At the r²SCAN+U level, iron chlorine boracite in R3c, No. 161 shows an electron eff. mass (ab plane) of 14 mₑ. According to r²SCAN + SOC, C<sub>10</sub>H<sub>9</sub>N<sub>3</sub>O<sub>2</sub> in P2<sub>1</sub>, No. 4 has a hole-band spin splitting of 0.00 meV and a conduction band spin-splitting energy of 0.00 meV. At the DFT-r2SCAN level, Ba3Ag2Al4 in C2/m shows a bare plasma frequency ω<sub>pl</sub> of 2.41 eV, an rms electron group velocity at E<sub>F</sub> of 3.22 ×10⁵ m/s, a λ × ρ<sub>0</sub> of 29.0 ×10⁻¹⁶ Ω m², a lowest Drude plasma frequency of 1.80 eV, a largest principal plasma frequency of 3.13 eV and a resistivity × MFP along the best axis of 17.4 ×10⁻¹⁶ Ω m². According to DFT-HSE06, GaTiV<sub>2</sub>O<sub>6</sub> in R3, No. 146 has a maximum absolute local magnetic moment on V (atomic-sphere integration) of 2.04 Bohr magnetons. At the DFT-r2SCAN level, Zr2TiNiPd3As4 in Pm shows a main component V<sub>zz</sub> of the EFG tensor at Ti of -1.23 ×10²¹ V/m², a η of the EFG at Ti of 0.56, an absolute value of eQV_zz/h at the titanium nucleus of 7.37 MHz, a highest zero-field quadrupole resonance frequency of the Ti nuclei of 1.53 MHz, a main component V<sub>zz</sub> of the EFG tensor at Ni of 1.21 ×10²¹ V/m² and a η of the EFG at Ni of 0.05. At the r²SCAN+rVV10 level, PrTeI in Pmmn, No. 59 shows a hole effective mass along a of 0.11 mₑ and a b-axis hole effective mass of 0.30 mₑ. At the r²SCAN+rVV10 level, Pu<sub>3</sub>Cl<sub>7</sub>F in Cm, No. 8 shows a closest Pu–F contact distance of 2.42 Å and a closest Pu–Cl contact distance of 2.73 Å. According to r²SCAN+rVV10, Ag<sub>2</sub>PbCl<sub>4</sub> in C2/m, No. 12 has a V/N of 27 Å³/atom. At the r²SCAN shifted to the HSE06 gap + SOC level, BaCaPa2O7 in I-4m2 shows a long-wavelength refractive index of 1.89, an electronic dielectric constant of 3.59, a 589 nm refractive index of 1.93, a zero-frequency electronic birefringence Δn(0) of 0.040, a Δn(589 nm) of 0.040 and a constringence of 38. According to r²SCAN+rVV10, UHfS<sub>4</sub> in Imma, No. 74 has a V/N of 26 Å³/atom. According to r²SCAN+rVV10, C<sub>10</sub>H<sub>10</sub>Br<sub>2</sub>Cl<sub>4</sub>CuN<sub>2</sub> in P-1, No. 2 has a theoretical smallest valence-to-conduction band separation at the same k-point of 1.49 eV. At the DFT-HSE06 level, Na<sub>4</sub>LiCo<sub>3</sub>O<sub>8</sub> in C2/m, No. 12 shows a theoretical electronic band gap of 2.3 eV.